First-principles data

Task: estimate the r2SCAN+rVV10 result for C2H5N3NaO4PS (P-1).
Answer: distance to the convex hull 99 meV atom⁻¹, cohesive energy (E_coh) 4.51 eV/atom and mass per unit volume 1.95 g/cc